Simulation summary

Task: estimate the r2SCAN result for Pb2BiSbO6 (P4/mmm) (under 4 GPa pressure).
Answer: density of states within about 0.2 eV of the Fermi level 0.079 states/eV per atom

Q: What does vdW-DF-cx give for copper (Cu)?
A: The density of states within about 0.2 eV of the Fermi level is 0.296 states/eV per atom, the mean Fermi velocity is 11.03 10⁵ m/s, the shear modulus (Hill average) is 56.19 GPa, the Young's modulus (Hill average) is 150.6 GPa, the elastic constant C11 is 194.7 GPa and the elastic constant C12 is 137.3 GPa.
Measurements on it find a shear modulus of 48.3 GPa (293 K, isotropic aggregate), a Young's modulus of 130 GPa (soft), a C11 of 168.3 GPa (fcc) and a C12 of 122 GPa (cubic, 298 K).

Task: estimate the r2SCAN+rVV10 result for Ta6CN2 (P312) (biaxial ε∥ = +1.6%, (10-10) plane).
Answer: density of states within about 0.2 eV of the Fermi level 0.290 states/eV per atom

Q: What does PBEsol give for TiNbN2 (P4/mmm) (-0.5% uniaxial strain along [110])?
A: The density of states within about 0.2 eV of the Fermi level is 0.445 states/eV per atom and the mean Fermi velocity is 8.199 10⁵ m/s.

Task: estimate the optB88-vdW result for NbTa2CN2 (P3m1).
Answer: density of states within about 0.2 eV of the Fermi level 0.399 states/eV per atom

Task: estimate the LAK result for AlGa3N2Sb2 (Cmm2).
Answer: density of states within about 0.2 eV of the Fermi level 0.250 states/eV per atom

Task: estimate the PBEsol result for InSbTe2 (I4/mcm) (lattice parameters set to InGaTe2 values) (remark: doubtful).
Answer: density of states within about 0.2 eV of the Fermi level 0.468 states/eV per atom

Q: What does PBE give for MnCdZn2O4 (P3m1)?
A: The density of states within about 0.2 eV of the Fermi level is 0.102 states/eV per atom, the spin polarisation near the Fermi level is 67.07 % and the largest spin moment on one atom is 4.293 μB.

Task: estimate the WC result for B2 GaCo (uniaxial strain ε = -1.6% along [111]).
Answer: density of states within about 0.2 eV of the Fermi level 0.622 states/eV per atom and mean Fermi velocity 2.528 10⁵ m/s

Task: estimate the LDA result for Ga2Li2Se3Te (P3m1).
Answer: density of states within about 0.2 eV of the Fermi level 0.368 states/eV per atom

Task: estimate the PBE result for Mo6GaAs (Pm-3).
Answer: density of states within about 0.2 eV of the Fermi level 0.467 states/eV per atom

Q: What does PBEsol give for MoZrSeTe3 (P3m1)?
A: The density of states within about 0.2 eV of the Fermi level is 0.314 states/eV per atom.